{"compound": "MgCd5S2Te4", "space_group": "P3m1, #156", "system": "at 6 GPa", "method": "PBEsol", "remark": "without LO-TO splitting", "highest phonon wavenumber at q = 0 (without LO–TO splitting) [cm-1]": 407}
{"compound": "Sc2O", "space_group": "P-3m1, #164", "method": "rMS-RPBEl", "V/N [Å³ per atom]": 16.1}
{"compound": "NaBaHgAs", "space_group": "F-43m, #216", "method": "r2SCAN", "calculated band gap [eV]": 1.01}
{"compound": "SrZn5", "space_group": "F-43m, #216", "method": "r2SCAN", "remark": "without LO-TO splitting", "highest phonon wavenumber at q = 0 (without LO–TO splitting) [cm-1]": 198}
{"compound": "LaCuIn", "space_group": "P63/mmc, #194", "method": "r2SCAN", "remark": "doubtful: it relaxed to a cell whose proportions differ from the given one's by over 8%; without LO-TO splitting", "highest phonon wavenumber at q = 0 (without LO–TO splitting) [cm-1]": 164}
{"compound": "PbO2", "space_group": "Pnma", "method": "MS-B86bl", "N(E) within ~0.4 eV of EF [states/eV per atom]": 0.643}
{"compound": "Pb4CdSe5", "space_group": "I4/m, #87", "method": "TM", "V/N [Å³ per atom]": 27.6}
{"compound": "Ba2Mn4Pb3Ge", "space_group": "Amm2", "method": "PBEsol", "remark": "not the ground state", "formation energy [eV per atom]": 0.04}
{"compound": "In3Ga4P4As3", "space_group": "R3m, #160", "method": "HSE06", "V/N [Å³ per atom]": 23.7}
{"compound": "ordered In0.5Al0.5N", "space_group": "P3m1, #156", "method": "PBEsol", "average electron effective mass [m_0]": 0.14}
{"compound": "LaCu2Au", "space_group": "P4/mmm", "method": "r2SCAN+D3(BJ)-ATM+SOC", "formation energy [eV per atom]": 0.03}
{"compound": "ordered LiCd0.5Zn0.5Sb", "space_group": "R3m, #160", "method": "PBEsol", "V/N [Å³ per atom]": 22.5}